Relaxed structures from a DFT study of interstitial B at the 1/2⟨111⟩ screw dislocation in Nb (Im-3m)

They can include metastable forms and reference structures, such as a clean host or a free molecule. Learned potentials proposed many of the starting structures, and made any amorphous part.

The defect in the perfect supercell (BNb216), relaxed in PBEsol with the first 24 atoms held:
217
Lattice="21.3781 0 -0.9448 12.0252 20.8283 0 0 0 8.5031" pbc="T T T"
Nb 12.025 11.571 0
Nb 16.034 13.886 0
Nb 20.042 16.2 0
Nb 10.689 9.257 0.945
Nb 26.723 13.886 0.945
Nb 22.714 16.2 0.945
Nb 9.353 11.571 1.89
Nb 21.378 18.514 1.89
Nb 12.025 11.571 2.834
Nb 16.034 13.886 2.834
Nb 20.042 16.2 2.834
Nb 10.689 9.257 3.779
Nb 26.723 13.886 3.779
Nb 22.714 16.2 3.779
Nb 9.353 11.571 4.724
Nb 21.378 18.514 4.724
Nb 12.025 11.571 5.669
Nb 16.034 13.886 5.669
Nb 20.042 16.2 5.669
Nb 10.689 9.257 6.614
Nb 26.723 13.886 6.614
Nb 22.714 16.2 6.614
Nb 9.353 11.571 7.558
Nb 21.378 18.514 7.558
Nb 19.854 1.981 -0.27
Nb 8.019 -0.001 0.001
Nb 3.993 2.305 0.024
Nb 12.022 2.324 0.002
Nb 8.014 4.621 0.002
Nb 16.011 4.633 -0.012
Nb 12.018 6.944 -0.002
Nb 4.033 6.95 0.027
Nb 20.043 6.955 0.028
Nb 8.024 9.256 0.002
Nb 16.023 9.252 0.002
Nb 24.063 9.284 0.027
Nb 20.031 11.583 0.007
Nb 24.048 13.891 0.005
Nb 12.03 16.186 -0.004
Nb 28.053 16.189 -0.01
Nb 16.045 18.517 -0.001
Nb 24.04 18.513 -0.002
Nb 28.018 20.798 -0.024
Nb 10.685 0.005 0.946
Nb 6.68 2.307 0.948
Nb 14.69 2.317 0.945
Nb 22.675 2.335 0.947
B 20.708 3.472 0.944
Nb 10.686 4.63 0.946
Nb 18.742 4.607 0.945
Nb 14.687 6.946 0.945
Nb 18.696 9.263 0.946
Nb 14.693 11.574 0.944
Nb 10.694 13.877 0.943
Nb 18.701 13.887 0.943
Nb 14.707 16.199 0.944
Nb 10.684 18.467 0.921
Nb 18.711 18.51 0.943
Nb 26.7 18.508 0.931
Nb 30.667 20.721 0.94
Nb 14.716 20.812 0.936
Nb 2.678 4.639 0.974
Nb 6.695 6.94 0.951
Nb 22.777 7.049 0.952
Nb 6.687 11.573 0.951
Nb 22.707 11.593 0.958
Nb 13.346 0.003 1.884
Nb 9.355 2.314 1.89
Nb 17.362 2.304 1.862
Nb 5.351 4.625 1.892
Nb 13.361 4.636 1.888
Nb 9.356 6.938 1.889
Nb 17.351 6.959 1.9
Nb 5.367 9.263 1.904
Nb 13.356 9.261 1.892
Nb 21.383 9.305 1.915
Nb 17.36 11.573 1.891
Nb 25.392 11.582 1.901
Nb 13.367 13.884 1.891
Nb 21.373 13.894 1.891
Nb 9.361 16.178 1.877
Nb 17.374 16.198 1.89
Nb 25.38 16.198 1.883
Nb 13.371 18.508 1.89
Nb 29.382 18.487 1.864
Nb 17.379 20.826 1.891
Nb 21.565 4.96 2.162
Nb 8.023 -0.001 2.838
Nb 4.03 2.31 2.848
Nb 12.027 2.322 2.834
Nb 20.055 2.334 2.791
Nb 8.019 4.62 2.834
Nb 16.048 4.637 2.813
Nb 12.023 6.944 2.835
Nb 8.027 9.258 2.837
Nb 16.022 9.255 2.837
Nb 20.037 11.585 2.839
Nb 8.02 13.88 2.829
Nb 24.049 13.896 2.838
Nb 12.037 16.188 2.828
Nb 28.052 16.186 2.823
Nb 16.044 18.519 2.834
Nb 24.043 18.515 2.833
Nb 12.023 20.815 2.809
Nb 28.032 20.821 2.809
Nb 4.048 6.973 2.86
Nb 20.02 7.049 2.901
Nb 24.081 9.312 2.868
Nb 30.705 20.778 3.74
Nb 2.679 0.016 3.76
Nb 10.69 0.006 3.783
Nb 6.682 2.305 3.782
Nb 14.704 2.325 3.764
Nb 10.69 4.628 3.78
Nb 2.775 4.663 3.844
Nb 18.717 4.65 3.782
Nb 6.696 6.947 3.783
Nb 14.693 6.942 3.779
Nb 18.698 9.263 3.791
Nb 6.69 11.577 3.784
Nb 14.696 11.569 3.78
Nb 22.717 11.606 3.795
Nb 10.695 13.879 3.776
Nb 18.702 13.887 3.78
Nb 14.705 16.204 3.775
Nb 10.701 18.487 3.753
Nb 18.712 18.512 3.778
Nb 26.706 18.501 3.765
Nb 22.772 7.04 3.859
Nb 13.358 0.001 4.718
Nb 1.349 2.333 4.727
Nb 9.354 2.316 4.725
Nb 17.366 2.296 4.676
Nb 5.353 4.628 4.737
Nb 13.364 4.636 4.721
Nb 9.355 6.938 4.724
Nb 17.366 6.936 4.742
Nb 5.373 9.279 4.74
Nb 13.354 9.259 4.727
Nb 17.363 11.571 4.729
Nb 25.396 11.59 4.742
Nb 13.365 13.886 4.726
Nb 21.374 13.895 4.727
Nb 9.353 16.178 4.71
Nb 17.37 16.202 4.725
Nb 25.379 16.196 4.716
Nb 13.37 18.522 4.709
Nb 29.381 18.486 4.699
Nb 17.373 20.826 4.724
Nb 33.391 20.812 4.675
Nb 21.396 4.663 4.822
Nb 21.385 9.302 4.761
Nb 20.023 2.279 5.573
Nb 28.023 20.799 5.635
Nb 8.022 -0.001 5.672
Nb 4.001 2.31 5.686
Nb 12.026 2.321 5.667
Nb 8.015 4.623 5.672
Nb 16.039 4.633 5.653
Nb 24.053 4.646 5.719
Nb 12.02 6.944 5.667
Nb 4.042 6.971 5.704
Nb 20.054 6.958 5.72
Nb 8.027 9.258 5.672
Nb 16.025 9.254 5.672
Nb 24.064 9.285 5.695
Nb 20.037 11.576 5.676
Nb 8.019 13.877 5.662
Nb 24.048 13.895 5.676
Nb 12.031 16.195 5.662
Nb 28.049 16.181 5.651
Nb 16.042 18.517 5.666
Nb 24.04 18.513 5.666
Nb 30.672 20.73 6.535
Nb 2.676 0.006 6.597
Nb 10.687 0.005 6.614
Nb 6.678 2.308 6.618
Nb 14.688 2.315 6.603
Nb 10.687 4.628 6.614
Nb 18.691 4.609 6.612
Nb 6.683 6.942 6.621
Nb 14.693 6.946 6.615
Nb 18.697 9.249 6.63
Nb 6.689 11.575 6.622
Nb 14.697 11.57 6.613
Nb 22.715 11.593 6.628
Nb 10.694 13.876 6.61
Nb 18.703 13.885 6.612
Nb 14.704 16.201 6.609
Nb 10.681 18.469 6.578
Nb 18.713 18.512 6.611
Nb 26.693 18.492 6.599
Nb 22.739 6.993 6.654
Nb 17.266 2.28 7.496
Nb 9.35 16.165 7.543
Nb 13.369 18.508 7.547
Nb 29.364 18.459 7.526
Nb 5.349 0.001 7.56
Nb 1.324 2.293 7.557
Nb 9.351 2.315 7.559
Nb 5.337 4.618 7.576
Nb 13.359 4.638 7.557
Nb 21.363 4.608 7.602
Nb 9.351 6.937 7.555
Nb 17.363 6.927 7.58
Nb 5.361 9.27 7.573
Nb 13.355 9.26 7.56
Nb 21.366 9.284 7.585
Nb 17.363 11.567 7.563
Nb 25.393 11.585 7.57
Nb 13.366 13.884 7.558
Nb 21.373 13.892 7.562
Nb 17.371 16.202 7.558
Nb 25.378 16.195 7.554
Nb 25.37 20.824 7.556
Nb 12.047 20.721 8.438
Nb 8.018 13.875 8.5
